Formula; Space group; Case; Method; Remark; Result
trigonal HfTaSSe3; #156; I-for-S substitution (I_S), 1 in every 4 substituted; HSE06+D3(BJ); doubtful: the average over energy may be far from the value at the Fermi level itself, and can even change the other way; near-Fermi-level density of states (DOS, window half-width ≈ 0.4 eV) 0.246 states/eV per atom
hexagonal YCo3Ga2; #191; neutral Ga self-interstitial (Ga_i), 36-site supercell; DFT-HSE06; -; near-Fermi-level density of states (DOS, window half-width ≈ 0.4 eV) 0.272 states/eV per atom
L21 MnCo2Si; -; Ru-for-Mn substitution (Ru_Mn), 1 in every 8 substituted; DFT-PBEsol; -; "near-Fermi-level density of states (DOS, window half-width ≈ 0.4 eV) 0.504 states/eV per atom; spin polarization near the Fermi level 18.16 %; M_tot per cell 39.53 Bohr magnetons; largest atomic spin magnetic moment 2.943 Bohr magnetons"
Sr5Ga9; R-3m; -; r2SCAN+SOC; -; near-Fermi-level density of states (DOS, window half-width ≈ 0.4 eV) 0.360 states/eV per atom
CrP; P-6m2; S substituting for P, 12.5% S; DFT-PBEsol; -; near-Fermi-level density of states (DOS, window half-width ≈ 0.4 eV) 0.565 states/eV per atom
cubic CaAg4Bi; #216; -; OFR2; -; near-Fermi-level density of states (DOS, window half-width ≈ 0.4 eV) 0.342 states/eV per atom
hexagonal Ti4SnC2Se; #187; -; DFT-HSE06; -; near-Fermi-level density of states (DOS, window half-width ≈ 0.4 eV) 0.338 states/eV per atom
PtPd; P-6m2; -; DFT-PBEsol; -; near-Fermi-level density of states (DOS, window half-width ≈ 0.4 eV) 1.725 states/eV per atom
L10 NbIr; -; Pd-for-Nb substitution (Pd_Nb), 1 in every 16 substituted; DFT-PBEsol; -; near-Fermi-level density of states (DOS, window half-width ≈ 0.4 eV) 0.812 states/eV per atom
Sc2ZrO; Cmmm; -; HISS; -; near-Fermi-level density of states (DOS, window half-width ≈ 0.4 eV) 0.596 states/eV per atom
anti-CdI2-type Ta2C; -; Ga-for-Ta substitution (Ga_Ta), 5.56% Ga-doped; DFT-r2SCAN; -; near-Fermi-level density of states (DOS, window half-width ≈ 0.4 eV) 0.259 states/eV per atom
orthorhombic HfZr2N; #71; neutral missing N atom (V_N), 36-site supercell; DFT-HSE06; -; near-Fermi-level density of states (DOS, window half-width ≈ 0.4 eV) 0.454 states/eV per atom